Q: What does PBEsol give for the solute element W at the (111)-oriented free surface of Cu (copper) [Fm3̄m] (vicinal (332) face without reconstruction, 11.7 Å terraces separated by close-packed B ledges (triangular microfacets), one W solute per 7.6 Å of ledge, replacing an outermost-layer Cu atom at the centre of the terrace) (remark: converged only to about 0.04 eV)?
A: The ΔΦ relative to the clean surface is 0.11 eV.